Calculated properties

compound	case	theory	remark	result
film of tetragonal TaAs(001) on orthorhombic Bi₂TeO₆(010)	-	r2SCAN+rVV10 with HSE06 band edges	this method failed a lab check: a barrier's change between two metals on one substrate	electron injection barrier 0.19 eV; hole injection barrier 2.77 eV
interface between VN and diamond(001)	-	r2SCAN	-	interfacial energy γ 3.64 J m-2
junction between LaGaₓSc₁₋ₓO₃ (x = 0.25) and BaₓCa₁₋ₓSnO₃ (x = 0.5), pseudomorphic on PrScO₃(001)	-	a dielectric-dependent hybrid + SOC	-	VBO (LaGa₀.₂₅Sc₀.₇₅O₃ relative to Ba₀.₅Ca₀.₅SnO₃) 0.718 eV; calculated band gap Eg of LaGa₀.₂₅Sc₀.₇₅O₃ 6.370 eV; calculated band gap Eg of Ba₀.₅Ca₀.₅SnO₃ 4.037 eV
film of WC-type MoP(101̄0) on cubic BAs(110)	-	r2SCAN+rVV10 with HSE06 band edges	this method failed a lab check: a barrier's change between two metals on one substrate	electron injection barrier 1.41 eV; hole injection barrier 0.35 eV
R-3m BaTiF6(11-20) on Fm-3m LiBr(110)	-	r2SCAN+rVV10 with HSE06 band edges	-	VBO (BaTiF₆ relative to LiBr) -4.05 eV; CBO (BaTiF₆ relative to LiBr) -3.54 eV
interface between Al(001) and Si(001)	-	HSE06	an idealized interface; the same calculation in r2SCAN failed its lab check	n-type Schottky barrier height 0.87 eV; hole barrier height 0.28 eV
C15 LuIr₂(100) on top of orthorhombic Y₃Ge₄(001)	-	r2SCAN+rVV10	-	work of separation W_sep 3.26 J m-2; shortest interatomic distance across the interface 2.44 Å; work function difference (LuIr₂ minus Y₃Ge₄) 1.88 eV
rhombohedral Bi(0001) on top of tetragonal Bi₂OS₂(001)	-	r2SCAN+rVV10	this method failed a lab check: work of separation	work of separation W_sep 0.36 J m-2
tetragonal Hf₅Te₄(110) on top of M'-GdTaO₄(001)	-	r2SCAN+rVV10	-	shortest interatomic distance across the interface 2.16 Å; interface dipole 0.17 eV
film of hexagonal WN(0001) on rhombohedral Ga₂O₃(0001)	-	r2SCAN+rVV10 with HSE06 band edges	this method failed a lab check: a barrier's change between two metals on one substrate	electron injection barrier -0.12 eV; hole injection barrier 4.76 eV
P21/m Ir4Si5(001) on R3m InSe(0001)	-	r2SCAN+rVV10 with HSE06 band edges	this method failed a lab check: a barrier's change between two metals on one substrate	electron injection barrier 0.07 eV; hole injection barrier 1.06 eV
monolayer InSe on TaN(110)	-	r2SCAN+rVV10 with HSE06 band edges	the sheet didn't stay whole; this method failed a lab check: a barrier's change between two contacts, against spectra	electron injection barrier 1.074 eV; hole injection barrier 1.338 eV
Au(001) bonded to LiYF₄(112)	-	r2SCAN+rVV10 with HSE06 band edges	-	electron injection barrier 4.77 eV
interface between Hf₂Ga₃ and CdSe(0001)	-	r2SCAN with HSE06 band edges	this method failed its lab check	electron injection barrier -0.28 eV; hole injection barrier 1.70 eV
C in place of N at the interface of TiN(111) on GaN(10-10)	3.03×10¹⁴ per cm²	HSE06	a lone dopant may differ; an idealized interface; the same calculation in r2SCAN failed its lab check on Si and Ge	electron Schottky barrier height shift, doped minus undoped 0.22 eV
cubic InAs(110)/tetragonal AlInAs₂(112) [zincblende (110)] junction, fit 2	-	r2SCAN+rVV10	not checked against measurements	VBO (InAs relative to AlInAs₂) 0.17 eV; CBO (InAs relative to AlInAs₂) -0.93 eV